{"formula": "H₃LuO₃", "sg": "P6₃, hexagonal", "case": "zirconium atom occupying a lutetium lattice site, substituted fraction x = 1/4", "xc": "PBEsol", "total spin moment per cell [μB]": 0.958, "largest local spin magnetic moment μ_spin [μB]": 0.044}
{"formula": "ordered W₀.₅Mo₀.₅S₂", "sg": "P6̄m2, hexagonal", "case": "neutral molybdenum self-interstitial, 24-atom supercell", "xc": "rVV10", "remark": "doubtful: the moment doesn't fit the electron count, so bands are partly filled on this k-mesh", "total spin moment per cell [μB]": 0.585, "largest local spin magnetic moment μ_spin [μB]": 0.228}
{"formula": "Hf₂S₆Zr", "case": "neutral hafnium vacancy defect in a sheet, 36-atom supercell", "xc": "PBEsol", "remark": "doubtful: the moment doesn't fit the electron count, so bands are partly filled on this k-mesh", "total spin moment per cell [μB]": 3, "largest local spin magnetic moment μ_spin [μB]": 0.240}
{"formula": "BCrO₃", "sg": "R3̄c, rhombohedral", "case": "tin atom occupying a chromium lattice site, substituted fraction x = 1/8", "xc": "LDA+U", "total spin moment per cell [μB]": 22, "largest local spin magnetic moment μ_spin [μB]": 3.048}
{"formula": "YScN2", "sg": "C2/m", "case": "C substituting for N (next to 3 Sc and 3 Y), 8.33% C", "xc": "PBEsol", "remark": "doubtful", "total spin moment per cell [μB]": 0.100, "largest local spin magnetic moment μ_spin [μB]": 0.054}
{"formula": "SrMgSe2", "sg": "R-3m", "case": "neutral Mg interstitial, under -1.5% of biaxial strain in the (0001) plane ({111} on the underlying cubic axes), 28-atom cell", "xc": "PBE", "remark": "doubtful: a missing or small moment may come from starting with too little spin, or none", "total spin moment per cell [μB]": 0.000, "largest local spin magnetic moment μ_spin [μB]": 0.000}
{"formula": "TlGaSSe", "sg": "P-6m2", "case": "Fe substituting for Ga, 1 in 8", "xc": "r2SCAN+rVV10", "total spin moment per cell [μB]": 5, "largest local spin magnetic moment μ_spin [μB]": 3.541}
{"formula": "GaF3", "sg": "R-3c", "case": "Cd substituting for Ga, 1 in 8", "xc": "PBE", "total spin moment per cell [μB]": 1, "largest local spin magnetic moment μ_spin [μB]": 0.161}
{"formula": "antiperovskite ClLi₃O", "case": "fluorine atom occupying an oxygen lattice site, substituted fraction x = 1/8", "xc": "r2SCAN+rVV10", "remark": "doubtful: the moment doesn't fit the electron count, so bands are partly filled on this k-mesh", "total spin moment per cell [μB]": 0.629, "largest local spin magnetic moment μ_spin [μB]": 0.004}
{"formula": "LiMnF3", "sg": "R-3", "case": "Ni substituting for Li, 1 in 8", "xc": "r²SCAN", "total spin moment per cell [μB]": 1.074, "largest local spin magnetic moment μ_spin [μB]": 4.598}
{"formula": "MoO₃", "case": "tantalum atom occupying a molybdenum lattice site in a sheet, 25% Ta doping", "xc": "PBEsol", "total spin moment per cell [μB]": 1, "largest local spin magnetic moment μ_spin [μB]": 0.530}
{"formula": "N₆Sc₅Y", "sg": "P2/m, monoclinic", "case": "neutral scandium vacancy defect (site 1 of 3), 24-atom supercell", "xc": "PBEsol", "remark": "doubtful: the moment doesn't fit the electron count, so bands are partly filled on this k-mesh", "total spin moment per cell [μB]": 0.527, "largest local spin magnetic moment μ_spin [μB]": 0.061}
{"formula": "Cd2GeSiO6", "sg": "R3", "case": "Bi substituting for Si, 1 in 4", "xc": "WC", "total spin moment per cell [μB]": 0.926, "largest local spin magnetic moment μ_spin [μB]": 0.147}
{"formula": "ordered Zr₀.₂₅Ti₀.₇₅O₂", "sg": "Cm, monoclinic", "case": "neutral oxygen vacancy defect (site 7 of 8), 36-atom supercell", "xc": "PBEsol", "remark": "doubtful", "total spin moment per cell [μB]": 0.248, "largest local spin magnetic moment μ_spin [μB]": 0.054}
{"formula": "Al₃As₆Ga₂In", "sg": "Pm, monoclinic", "case": "neutral arsenic vacancy defect (site 3 of 6), 24-atom supercell", "xc": "PBEsol", "remark": "doubtful", "total spin moment per cell [μB]": 0.396, "largest local spin magnetic moment μ_spin [μB]": 0.030}
{"formula": "ordered Sc₀.₅In₀.₂₅Al₀.₂₅N", "sg": "P2/m, monoclinic", "case": "strontium atom occupying a scandium lattice site (site 1 of 2), -0.5% biaxial strain in the (001) plane (indexed on the ordered cell), 1 in 8", "xc": "LDA", "remark": "doubtful", "total spin moment per cell [μB]": 0.342, "largest local spin magnetic moment μ_spin [μB]": 0.063}
{"formula": "ordered W₀.₅Mo₀.₅Se₂", "sg": "P6̄m2, hexagonal", "case": "chlorine atom occupying a selenium lattice site (next to 3 Mo), -1.6% (0001) epitaxial strain, dopant fraction 1/16", "xc": "LDA", "remark": "doubtful", "total spin moment per cell [μB]": 0.001, "largest local spin magnetic moment μ_spin [μB]": 0.000}
{"formula": "ordered Mg₀.₂₅Cd₀.₂₅Zn₀.₅O", "sg": "Pm, monoclinic", "case": "neutral cadmium vacancy defect, 32-atom supercell", "xc": "PBEsol", "total spin moment per cell [μB]": 1.994, "largest local spin magnetic moment μ_spin [μB]": 0.293}
{"formula": "AlO₃Sc", "sg": "Cm, monoclinic", "case": "titanium atom occupying a scandium lattice site (4-fold site), 16.7% Ti doping", "xc": "PBE", "total spin moment per cell [μB]": 1, "largest local spin magnetic moment μ_spin [μB]": 0.624}
{"formula": "Al₆GaP₇", "sg": "Cm, monoclinic", "case": "neutral phosphorus vacancy defect (site 1 of 7), 42-atom supercell", "xc": "PBEsol", "remark": "doubtful", "total spin moment per cell [μB]": 0.497, "largest local spin magnetic moment μ_spin [μB]": 0.030}
{"formula": "BeCdHgSe3", "sg": "P3m1", "case": "Au substituting for Hg, 1 in 4", "xc": "LDA", "remark": "doubtful: the moment doesn't fit the electron count, so bands are partly filled on this k-mesh", "total spin moment per cell [μB]": 0.550, "largest local spin magnetic moment μ_spin [μB]": 0.095}
{"formula": "O₂Si", "sg": "R32, rhombohedral", "case": "bismuth atom occupying a silicon lattice site, substituted fraction x = 1/9", "xc": "PBE+D3(BJ)", "total spin moment per cell [μB]": 1, "largest local spin magnetic moment μ_spin [μB]": 0.165}
{"formula": "SbBN2", "sg": "P-3m1", "case": "C substituting for N (next to 3 Sb), 1 in 16", "xc": "rev-vdW-DF2", "remark": "doubtful", "total spin moment per cell [μB]": 0.360, "largest local spin magnetic moment μ_spin [μB]": 0.135}
{"formula": "GeN₄Si₂", "sg": "Cc, monoclinic", "case": "neutral germanium vacancy defect, 28-atom supercell", "xc": "LDA", "total spin moment per cell [μB]": 4, "largest local spin magnetic moment μ_spin [μB]": 0.592}
{"formula": "Ga2AlN3", "sg": "I-4m2", "case": "Ge substituting for N (next to 4 Ga), 1 in 15", "xc": "TASK", "total spin moment per cell [μB]": 1, "largest local spin magnetic moment μ_spin [μB]": 0.161}
{"formula": "ordered In₀.₂₅Ga₀.₇₅Se₀.₅S₀.₅", "sg": "P3m1, trigonal", "case": "bromine atom occupying a selenium lattice site (site 1 of 2), 12.5% Br doping", "xc": "r2SCAN0", "remark": "doubtful", "total spin moment per cell [μB]": 0.000, "largest local spin magnetic moment μ_spin [μB]": 0.000}
{"formula": "ZnFe2HfO6", "sg": "R3", "case": "neutral O vacancy (site 2 of 2), 40-atom cell", "xc": "PBE", "total spin moment per cell [μB]": 0.000, "largest local spin magnetic moment μ_spin [μB]": 3.494}
{"formula": "ordered Sn₀.₃₇₅Si₀.₁₂₅Ge₀.₅", "sg": "P3m1, trigonal", "case": "antimony atom occupying a silicon lattice site, substituted fraction x = 1/4", "xc": "HSEsol", "remark": "doubtful", "total spin moment per cell [μB]": 0.001, "largest local spin magnetic moment μ_spin [μB]": 0.000}
{"formula": "InGa3Al2N6", "sg": "P3m1", "case": "C substituting for N (next to 1 Ga and 3 In), 16.7% C", "xc": "PBE", "remark": "doubtful", "total spin moment per cell [μB]": 0.210, "largest local spin magnetic moment μ_spin [μB]": 0.103}
{"formula": "MgO₃Pb", "sg": "R3c, rhombohedral", "case": "silver atom occupying a magnesium lattice site, 25% Ag doping", "xc": "PW91", "total spin moment per cell [μB]": 1.048, "largest local spin magnetic moment μ_spin [μB]": 0.439}
{"formula": "ordered AgIn₀.₅Ga₀.₅Te₂", "sg": "I4̄, tetragonal", "case": "germanium atom occupying a gallium lattice site, substituted fraction x = 1/4", "xc": "LDA", "remark": "doubtful", "total spin moment per cell [μB]": 0.448, "largest local spin magnetic moment μ_spin [μB]": 0.058}
{"formula": "rutile-type F₂Ni", "case": "selenium atom occupying a fluorine lattice site, -0.8% (001) epitaxial strain, dopant fraction 1/16", "xc": "r2SCAN+rVV10", "total spin moment per cell [μB]": 1, "largest local spin magnetic moment μ_spin [μB]": 1.702}